DFT results

## low-density amorphous structure of InGaZnO4 at 5.53 grams per cubic centimetre, In atom (bonded to 6 O; 2.82 Å from the defect) at interstitial H (charge -1; as a hydroxyl; nearest metals Ga at 2.3 Å, Zn at 2.6 Å, In at 2.8 Å, In at 2.8 Å and Zn at 2.9 Å)
DFT (r2SCAN) results
remark: not checked against measurements; a learned potential made the glass; it may ionize in a larger cell; metals trap two of the electrons, and in HSE06 such forms are almost never as stable as charge +1; includes a lasting rearrangement of the glass; without the cell's charged background, about 0.2 eV higher per unit of positive charge; with the core hole its sign may differ
initial-state ΔBE(In 1s) vs. the In mean in the defect-free film: 0.47 eV
In 1s BE shift (initial state only, same atom, defective minus pristine): 0.29 eV